DFT results

CrCoB3 [Cmcm] by DFT-r2SCAN -> ρ 6.21 g/cm3, energy relative to the most stable decomposition products 6 meV/atom, cohesive energy per atom 5.68 eV per atom, D(EF) 0.36 per eV per atom